DFT results

| Formula | System | Theory | Remark | Electronic reaction energy [eV] | Reaction free energy with each gas at 1 bar (200 °C) [eV] | Reaction free energy with each gas at 1 bar (300 °C) [eV] | Reaction free energy with each gas at 1 bar (400 °C) [eV] |
|---|---|---|---|---|---|---|---|
| reaction Ru(C6H6)(chd)(g) + 5 H2(g) → Ru(s) + 6 C2H4(g) | chd: 1,3-cyclohexadiene | optB88-vdW//rev-vdW-DF2 | this method missed its lab check, putting depositions too far uphill | 0.16 | -0.32 | -0.55 | -0.75 |
| reaction MoO2Br2(g) + 3/2 Si2H6(g) → Mo(s) + SiBr2(g) + 2 SiO(g) + 9/2 H2(g) | - | optB88-vdW//rev-vdW-DF2 | this method missed its lab check, putting depositions too far uphill | 2.96 | -0.24 | -0.85 | -1.46 |